{"formula": "indium(III) selenide (In2Se3)", "sg": "R-3c", "xc": "r²SCAN+rVV10", "absorption of a small sphere in water (400 to 700 nm) [μm²/μm³]": 5.3, "absorption of a small sphere in water (700 to 1350 nm) [μm²/μm³]": 1.2}
{"formula": "Sc5SeS4", "sg": "R-3m", "xc": "r2SCAN meta-GGA", "plasma frequency [eV]": 4.82, "rms Fermi velocity [×10⁵ m/s]": 5.31, "resistivity times mean free path [×10⁻¹⁶ Ω m²]": 12.0, "lowest plasma frequency [eV]": 3.98, "highest plasma frequency [eV]": 5.19, "resistivity times mean free path along best axis [×10⁻¹⁶ Ω m²]": 10.7}
{"formula": "Fr2NaTiF6", "sg": "C2/m", "xc": "r²SCAN+U shifted to the HSE06 gap", "onset of direct absorption at 1 per μm [eV]": 7.82, "calculated onset above band gap [eV]": 4.60, "onset of direct absorption at 10 per μm [eV]": 8.08, "direct absorption at 589 nm [per μm]": 0.00, "efficiency of an ideal solar cell 0.5 μm thick by direct absorption [%]": 0.2}
{"formula": "CaRh4P2", "sg": "P4_2/mnm", "xc": "r2SCAN meta-GGA", "plasma frequency [eV]": 4.22, "rms Fermi velocity [×10⁵ m/s]": 4.89, "resistivity times mean free path [×10⁻¹⁶ Ω m²]": 13.9, "lowest plasma frequency [eV]": 3.26, "highest plasma frequency [eV]": 5.67, "resistivity times mean free path along best axis [×10⁻¹⁶ Ω m²]": 7.79}
{"formula": "Na4UMo4O16", "sg": "I4_1/a", "xc": "r²SCAN+U", "magnetisation [T]": 0.062}
{"formula": "Cs3Eu2Cl7", "sg": "I4/mmm", "xc": "r²SCAN+rVV10", "site moments (Eu) [μB]": 6.83}
{"formula": "LaY2ScIn4", "sg": "R-3m", "xc": "r2SCAN meta-GGA", "field gradient Vzz (La) [×10²¹ V/m²]": -0.20, "field gradient's asymmetry (La)": 0.00, "quadrupole coupling size (La) [MHz]": 0.986, "highest NQR line (La) [MHz]": 0.211, "field gradient Vzz (Y) [×10²¹ V/m²]": 0.31, "field gradient's asymmetry (Y)": 0.00}
{"formula": "Ca4S3Cl2", "sg": "C2/m", "xc": "r²SCAN+rVV10", "electron mass (along b) [m_e]": 0.35, "electron mass (at 9° from a) [m_e]": 0.58, "electron mass (at 9° from the normal to the ab plane) [m_e]": 3.9}
{"formula": "SrLa2Ta2N6", "sg": "I4/mmm", "xc": "r²SCAN shifted to the HSE06 gap", "refractive index at long wavelengths": 2.94, "electronic permittivity": 8.67, "refractive index at 589 nm": 3.12, "birefringence at long wavelengths": 0.234, "birefringence at 589 nm": 0.090, "onset of direct absorption at 1 per μm [eV]": 1.56}
{"formula": "La4GaSbN", "sg": "Cmcm", "xc": "r²SCAN+rVV10", "mean Bader basin volume (La) [Å³]": 25.1, "mean Bader basin volume (Ga) [Å³]": 40.5, "mean Bader basin volume (Sb) [Å³]": 44.6, "mean Bader basin volume (N) [Å³]": 14.7}
{"formula": "SrRhPdSn2", "sg": "P4/nmm", "xc": "r2SCAN meta-GGA", "electrons per atom (filled shells, Sn 5p)": 2.8, "band centre from the Fermi level (filled shells, Sn 5p) [eV]": -2.85}
{"formula": "Ti3Ta2Nb3", "sg": "Immm", "xc": "r2SCAN meta-GGA", "elastic constant (C11) [GPa]": 166, "elastic constant (C12) [GPa]": 106, "elastic constant (C13) [GPa]": 117, "elastic constant (C22) [GPa]": 163, "elastic constant (C23) [GPa]": 126, "elastic constant (C33) [GPa]": 151}
{"formula": "Ta4GaAl", "sg": "P4/mcc", "xc": "r2SCAN meta-GGA", "bulk modulus [GPa]": 197}
{"formula": "Ba2AlSi", "sg": "Amm2", "xc": "r2SCAN meta-GGA", "reflectance (450 nm) [%]": 44, "reflectance (550 nm) [%]": 39, "reflectance (633 nm) [%]": 39, "reflectance (650 nm) [%]": 40}
{"formula": "TiNb3Ga2", "sg": "Cmmm", "xc": "r2SCAN meta-GGA", "electrons per atom (filled shells, Ti 3d)": 2.8, "band centre from the Fermi level (filled shells, Ti 3d) [eV]": -1.31, "electrons per atom (filled shells, Nb 4d)": 4.3, "band centre from the Fermi level (filled shells, Nb 4d) [eV]": -1.92, "electrons per atom (filled shells, Ga 4s)": 1.0, "band centre from the Fermi level (filled shells, Ga 4s) [eV]": -6.98}
{"formula": "Rb2HfW3O12", "sg": "R-3m", "xc": "r²SCAN shifted to the HSE06 gap", "refractive index at 589 nm (across c)": 2.18, "refractive index at 589 nm (along c)": 2.23}
{"formula": "Hf4C2S", "sg": "R-3m", "xc": "r2SCAN meta-GGA", "mean Bader basin volume (Hf) [Å³]": 15.1, "mean Bader basin volume (C) [Å³]": 14.2, "mean Bader basin volume (S) [Å³]": 20.4}
{"formula": "C16H12CdN2O8", "sg": "P2/c", "xc": "r²SCAN+rVV10", "field gradient Vzz (N) [×10²¹ V/m²]": -1.95, "field gradient's asymmetry (N)": 0.18, "quadrupole coupling size (N) [MHz]": 0.961, "highest NQR line (N) [MHz]": 0.765, "field gradient Vzz (Cd) [×10²¹ V/m²]": 6.83, "field gradient's asymmetry (Cd)": 0.06}
{"formula": "Rb5AuPoO2", "sg": "P4/mmm", "xc": "r²SCAN+rVV10", "distance to the next valence band [eV]": 0.00}
{"formula": "Ag3VTe4", "sg": "P-43m", "xc": "r²SCAN+rVV10 shifted to the HSE06 gap", "refractive index at long wavelengths": 3.03, "electronic permittivity": 9.18, "refractive index at 589 nm": 2.96, "onset of direct absorption at 1 per μm [eV]": 1.66, "calculated onset above band gap [eV]": 0.47, "onset of direct absorption at 10 per μm [eV]": 1.82}
{"formula": "Cr2Se9", "sg": "C2/c", "xc": "r²SCAN+rVV10", "hole mass (along c) [m_e]": 1.4, "hole mass (along b) [m_e]": 7.8, "hole mass (normal to the bc plane) [m_e]": 18}
{"formula": "WO(PO4)", "sg": "Fddd", "xc": "r²SCAN+U", "nearest neighbours (P–O) [Å]": 1.53, "nearest neighbours (W–O) [Å]": 1.88}
{"formula": "ErAgS2", "sg": "I41md", "xc": "r2SCAN meta-GGA", "mean Bader charge (Ag) [e]": 0.46, "mean Bader charge (Er) [e]": 1.99, "mean Bader charge (S) [e]": -1.23}
{"formula": "6R-lead iodide", "sg": "R-3m", "xc": "r²SCAN+rVV10 shifted to the HSE06 gap", "onset of direct absorption at 1 per μm [eV]": 3.26, "calculated onset above band gap [eV]": 0.31, "onset of direct absorption at 10 per μm [eV]": 3.77, "direct absorption at 589 nm [per μm]": 0.00, "efficiency of an ideal solar cell 0.5 μm thick by direct absorption [%]": 3.0}